Crystal  Theory  Remark  Result
amorphous Si69N22B9 at 2.233 g/cm³  r²SCAN+rVV10  a learned potential made the glass  Young's modulus 126.029 GPa; mean coordination 3.650; avg. bond length 2.114 Å; energy of formation ΔE<sub>f</sub> -0.156 eV per atom; pressure (p) -3.740 GPa
Si<sub>0.269</sub>B<sub>0.731</sub>:H glass (22 at.% H, 2.141 g/cm3)  r²SCAN+rVV10  a learned potential made the glass  Young's modulus 154.205 GPa; mean coordination 5.488; avg. bond length 1.892 Å; energy of formation ΔE<sub>f</sub> 0.148 eV per atom; pressure (p) 2.364 GPa
B–C glass (68 at.% B and 32 at.% C, 1.972 g/cm3)  r²SCAN+rVV10  a learned potential made the glass  Young's modulus 223.872 GPa; mean coordination 4.350; avg. bond length 1.688 Å; energy of formation ΔE<sub>f</sub> 0.362 eV per atom; pressure (p) -5.287 GPa
amorphous C47Si28N25 at 2.801 g/cm³  r²SCAN+rVV10  a learned potential made the glass  Young's modulus 262.009 GPa; mean coordination 3.383; avg. bond length 1.673 Å; energy of formation ΔE<sub>f</sub> -0.106 eV per atom; pressure (p) 2.124 GPa
Si<sub>7</sub>N<sub>3</sub> glass (2.450 g/cm3)  r²SCAN+rVV10  a learned potential made the glass  Young's modulus 146.143 GPa; mean coordination 3.647; avg. bond length 2.073 Å; energy of formation ΔE<sub>f</sub> -0.365 eV per atom; pressure (p) -3.460 GPa
Si<sub>0.484</sub>N<sub>0.516</sub>:H glass (38 at.% H, 2.031 g/cm3)  r²SCAN+rVV10  a learned potential made the glass  Young's modulus 78.409 GPa; avg. bond length 1.741 Å; energy of formation ΔE<sub>f</sub> -0.634 eV per atom; pressure (p) 0.071 GPa
Si<sub>0.371</sub>B<sub>0.629</sub>:H glass (30 at.% H, 1.751 g/cm3)  r²SCAN+rVV10  a learned potential made the glass  Young's modulus 69.712 GPa; mean coordination 5.205; avg. bond length 1.948 Å; energy of formation ΔE<sub>f</sub> 0.108 eV per atom; pressure (p) -0.462 GPa
Si<sub>0.653</sub>B<sub>0.347</sub>:H glass (5 at.% H, 2.071 g/cm3)  r²SCAN+rVV10  a learned potential made the glass  Young's modulus 108.013 GPa; mean coordination 4.496; avg. bond length 2.138 Å; energy of formation ΔE<sub>f</sub> 0.307 eV per atom; pressure (p) -3.570 GPa
C:H glass (36 at.% H, 1.997 g/cm3)  r²SCAN+rVV10  a learned potential made the glass  Young's modulus 168.289 GPa; mean coordination 3.368; avg. bond length 1.468 Å; energy of formation ΔE<sub>f</sub> 0.211 eV per atom; pressure (p) 8.084 GPa
amorphous C65Si30H5 at 2.129 g/cm³  r²SCAN+rVV10  a learned potential made the glass  Young's modulus 145.781 GPa; mean coordination 3.421; avg. bond length 1.772 Å; energy of formation ΔE<sub>f</sub> 0.489 eV per atom; pressure (p) -2.083 GPa
Si–C–O glass (67 at.% Si, 25 at.% C and 8 at.% O, 2.517 g/cm3)  r²SCAN+rVV10  a learned potential made the glass  Young's modulus 161.836 GPa; avg. bond length 2.080 Å; energy of formation ΔE<sub>f</sub> -0.093 eV per atom; pressure (p) -3.821 GPa
Si<sub>0.298</sub>C<sub>0.476</sub>N<sub>0.226</sub>:H glass (16 at.% H, 2.214 g/cm3)  r²SCAN+rVV10  a learned potential made the glass  Young's modulus 148.957 GPa; mean coordination 3.388; avg. bond length 1.714 Å; energy of formation ΔE<sub>f</sub> -0.080 eV per atom; pressure (p) -2.632 GPa